With GGA-PBEsol, we obtain for LuAsTe (space group P4/nmm) a formation energy of -1.09 eV per atom.
With rMS-RPBEl, we obtain for AgBS2 (space group I-42d) a formation energy of -0.16 eV per atom.
With rVV10, we obtain for Sn2Ge2S2TeSe (space group Pm, no. 6) a formation energy of -0.38 eV per atom.
Calculations on Sc2ZnIn (space group Fm-3m, no. 225) with GGA-PBEsol yield a formation energy of -0.44 eV per atom.